Simulation summary

crystal; case; functional; remark; reaction threshold energy from thermochemistry at 0 K [eV]
the gas-phase dissociative electron attachment e⁻ + SiF2ClI → SiF2Cl + I⁻; -; B2GP-PLYP-D3(BJ)//ωB97X-D3(BJ); not checked against measurements; 0.35
the gas-phase ion-pair formation e⁻ + TaF2(OH) → TaF(OH)⁺ + F⁻ + e⁻; -; ωB97M-V//ωB97X-D3(BJ); not checked against measurements; 10.71
gas-phase ion-pair formation e⁻ + HfCl4(SMe2) → HfCl3(SMe2)⁺ + Cl⁻ + e⁻; -; ωB97M-V//ωB97X-D3(BJ); not checked against measurements; 7.31
the gas-phase dissociative ionization e⁻ + PCl4 → PCl3 + Cl⁺ + 2 e⁻; -; r2SCAN-D4//ωB97X-D3(BJ); not checked against measurements; 14.25
the gas-phase dissociative ionization e⁻ + TiCpMe3 → TiMe3⁺ + Cp + 2 e⁻; -; r2SCAN-D4//ωB97X-D3(BJ); not checked against measurements; 10.49
the gas-phase dissociative ionization e⁻ + HfCl4(NCMe) → HfCl3(NCMe) + Cl⁺ + 2 e⁻; NCMe: acetonitrile; PBE0-D3(BJ)//ωB97X-D3(BJ); not checked against measurements; 17.47
gas-phase ion-pair formation e⁻ + GaH(NEtMe) → Ga(NEtMe)⁺ + H⁻ + e⁻; -; PBE0-D3(BJ)//ωB97X-D3(BJ); not checked against measurements; 7.91
gas-phase ion-pair formation e⁻ + SiMe3(NH2) → SiMe2(NH2)⁺ + CH3⁻ + e⁻; -; ωB97M-V//ωB97X-D3(BJ); not checked against measurements; 9.46
gas-phase dissociative ionization e⁻ + SiMeCl2 → SiMeCl⁺ + Cl + 2 e⁻; -; B2GP-PLYP-D3(BJ)//ωB97X-D3(BJ); not checked against measurements; 11.83
gas-phase dissociative ionization e⁻ + HfCl(NMe2) → HfCl⁺ + NMe2 + 2 e⁻; -; B2GP-PLYP-D3(BJ)//ωB97X-D3(BJ); "not checked against measurements; the spin-orbit correction may lower a closed shell slightly too much"; 11.22
dissociative electron attachment to gas-phase HCOF yielding H⁻ and FCO; -; CCSD(T)//ωB97X-D3(BJ); not checked against measurements; 3.58
gas-phase electron-impact dissociative ionization CuF(OH) + e⁻ → OH⁺ + CuF + 2e⁻; -; ωB97M-V//ωB97X-D3(BJ); "not checked against measurements; the double hybrid and the other functionals disagree"; 15.77
the gas-phase dissociative electron attachment e⁻ + HfF2(OH)2 → HfF2(OH)⁻ + OH; -; B2GP-PLYP-D3(BJ)//ωB97X-D3(BJ); not checked against measurements; 4.81
gas-phase dissociative electron attachment e⁻ + SnMeEt → SnEt⁻ + CH3; -; PBE0-D3(BJ)//ωB97X-D3(BJ); not checked against measurements; 1.32
the gas-phase dissociative ionization e⁻ + GaMe2(CH2tBu) → GaMe2⁺ + CH2tBu + 2 e⁻; -; PBE0-D3(BJ)//ωB97X-D3(BJ); not checked against measurements; 8.90
gas-phase ion-pair dissociation e⁻ + YI₃ → YI₂⁺ + I⁻ + e⁻; -; B2GP-PLYP-D3(BJ)//ωB97X-D3(BJ); not checked against measurements; 7.37